First-principles data

an isolated Ag adatom on Au(111) under 1.5% biaxial tensile strain was studied in transition-state theory on r2SCAN+rVV10 (remark: not checked against measurements), where its rate per path of hopping in the easiest direction (25 °C) equals 4.7e+10 s⁻¹.
Within transition-state theory on rev-vdW-DF2 with r2SCAN+rVV10's prefactor, a single sodium atom on the ruthenium (0001) surface covered by a full monolayer of hydrogen at fcc hollow sites (remark: the same calculation in r2SCAN+rVV10 missed its lab check on barriers) is found to have a rate per path of hopping in the easiest direction (25 °C) of 7e+10 s⁻¹ and a rate per path of hopping in the easiest direction (100 °C) of 1.6e+11 s⁻¹.